Q: What does r²SCAN+U+rVV10 give for CuFe<sub>2</sub>Cl<sub>6</sub> (space group Cc)?
A: The maximum spin moment within an atomic sphere is 3.54 Bohr magnetons, the average spin splitting within 1 eV below the valence band maximum is 0.015 eV and the average spin splitting in the lowest 1 eV of unoccupied states is 0.015 eV.

Task: estimate the r²SCAN+U result for Cs<sub>3</sub>SrNi<sub>2</sub>F<sub>9</sub> (space group P-3m1).
Answer: maximum spin moment within an atomic sphere 1.75 Bohr magnetons

Q: What does r²SCAN+U give for CaCo3Rh4O12 (space group Im-3)?
A: The maximum spin moment within an atomic sphere is 1.77 Bohr magnetons.

Task: estimate the r²SCAN+rVV10 result for C<sub>8</sub>H<sub>22</sub>MnSi<sub>2</sub> (space group P-1).
Answer: maximum spin moment within an atomic sphere 3.90 Bohr magnetons

Task: estimate the r²SCAN result for Ti<sub>8</sub>Bi<sub>2</sub>Sb (space group C2/m).
Answer: maximum spin moment within an atomic sphere 1.08 Bohr magnetons

Task: estimate the r²SCAN result for Ti2CoIr2CuAl2 (space group P-4m2).
Answer: maximum spin moment within an atomic sphere 1.51 Bohr magnetons

Task: estimate the r²SCAN+rVV10 result for FrFe<sub>2</sub>S<sub>3</sub> (space group Cmcm).
Answer: maximum spin moment within an atomic sphere 3.09 Bohr magnetons and energy difference E<sub>non</sub>-AM − E<sub>AM</sub> between the most stable non-altermagnetic and altermagnetic orders -0.6 meV per magnetic atom

Task: estimate the r²SCAN result for CrFeSi<sub>2</sub> (space group P2<sub>1</sub>).
Answer: maximum spin moment within an atomic sphere 1.50 Bohr magnetons and energy difference E<sub>non</sub>-AM − E<sub>AM</sub> between the most stable non-altermagnetic and altermagnetic orders -39 meV per magnetic atom

Q: What does r²SCAN+U give for Na<sub>2</sub>Cu<sub>5</sub>Si<sub>4</sub>O<sub>14</sub> (space group P-1)?
A: The maximum spin moment within an atomic sphere is 0.72 Bohr magnetons.

Q: What does r²SCAN give for EuZn<sub>11</sub> (space group I4<sub>1</sub>/amd)?
A: The maximum spin moment within an atomic sphere is 6.81 Bohr magnetons.

Task: estimate the r²SCAN result for HfMn<sub>4</sub>P<sub>2</sub> (space group P4<sub>2</sub>/mnm).
Answer: maximum spin moment within an atomic sphere 2.28 Bohr magnetons, average spin splitting within 1 eV below the valence band maximum 0.078 eV, average spin splitting in the lowest 1 eV of unoccupied states 0.080 eV, largest transport spin polarization 34 % and energy difference E<sub>non</sub>-AM − E<sub>AM</sub> between the most stable non-altermagnetic and altermagnetic orders 8.4 meV per magnetic atom

Q: What does r²SCAN+U give for RbNp<sub>2</sub>F<sub>11</sub> (space group Ibam)?
A: The maximum spin moment within an atomic sphere is 1.76 Bohr magnetons and the energy difference E<sub>non</sub>-AM − E<sub>AM</sub> between the most stable non-altermagnetic and altermagnetic orders is -0.9 meV per magnetic atom.

Q: What does r²SCAN give for Sr2Ru3O10 (space group P-1)?
A: The maximum spin moment within an atomic sphere is 1.45 Bohr magnetons.

Task: estimate the r²SCAN result for CrMnAlB<sub>2</sub> (space group Amm2).
Answer: maximum spin moment within an atomic sphere 1.96 Bohr magnetons

Task: estimate the r²SCAN+U+rVV10 result for CuAuF<sub>5</sub> (space group C2/c).
Answer: maximum spin moment within an atomic sphere 0.79 Bohr magnetons, average spin splitting within 1 eV below the valence band maximum 0.037 eV, average spin splitting in the lowest 1 eV of unoccupied states 0.035 eV and energy difference E<sub>non</sub>-AM − E<sub>AM</sub> between the most stable non-altermagnetic and altermagnetic orders -0.2 meV per magnetic atom

Q: What does r²SCAN give for BaPdIrO<sub>6</sub> (space group P312)?
A: The maximum spin moment within an atomic sphere is 1.05 Bohr magnetons.

Task: estimate the r²SCAN result for Cr<sub>2</sub>RhPt<sub>9</sub> (space group P4/mmm).
Answer: maximum spin moment within an atomic sphere 3.17 Bohr magnetons

Q: What does r²SCAN+U give for GaCrO<sub>3</sub> (space group C2/c)?
A: The maximum spin moment within an atomic sphere is 2.44 Bohr magnetons.

Q: What does r²SCAN+U+rVV10 give for Cs<sub>3</sub>Cd<sub>2</sub>MnBr<sub>9</sub> (space group P-3m1)?
A: The maximum spin moment within an atomic sphere is 4.54 Bohr magnetons.

Task: estimate the r²SCAN+U+rVV10 result for CsFeH<sub>3</sub>CP<sub>2</sub>O<sub>10</sub> (space group P2<sub>1</sub>/c).
Answer: maximum spin moment within an atomic sphere 4.01 Bohr magnetons and energy difference E<sub>non</sub>-AM − E<sub>AM</sub> between the most stable non-altermagnetic and altermagnetic orders -12 meV per magnetic atom

Task: estimate the r²SCAN+U result for Tl4AgNp3O12 (space group Im-3m).
Answer: maximum spin moment within an atomic sphere 1.04 Bohr magnetons

Task: estimate the r²SCAN result for Sc3MnPt4 (space group P4/mmm).
Answer: maximum spin moment within an atomic sphere 4.19 Bohr magnetons

Q: What does r²SCAN give for GaCr4N3 (space group Cmcm)?
A: The maximum spin moment within an atomic sphere is 2.31 Bohr magnetons and the energy difference E<sub>non</sub>-AM − E<sub>AM</sub> between the most stable non-altermagnetic and altermagnetic orders is -98 meV per magnetic atom.

Q: What does r²SCAN give for Ca<sub>4</sub>UN<sub>4</sub> (space group C2/m)?
A: The maximum spin moment within an atomic sphere is 0.91 Bohr magnetons.